| compound | space group | case | method | full-core-hole (FCH) Al 1s photoabsorption cross section at the lowest-energy peak [Mb] |
|---|---|---|---|---|
| Ti₂V₅Al | P4/mmm, No. 123 | element: Al, hole: whole | r2SCAN, with a whole hole | 0.266 |